Compound	System	Method	Remark	BE(W 4f7/2) relative to the Fermi edge with single-line experimental calibration [eV]	Tungsten 4f7/2 core-electron binding energy shift (ΔCEBE) from the same level in the substrate [eV]
clean W(110)	surface W atom (bonded to 10 W, and to B and Cl of the adsorbate; level with the adsorbate-free surface's top heavy atom; one of 2 alike) beside the adsorbed product of the step BCl3 → BCl2* + Cl*, surface concentration Γ = 0.88 nm⁻²	RPBE ΔSCF on r2SCAN+rVV10 geometries	its lab check passed, but had no case like this; the product may have lower forms	31.27	-0.12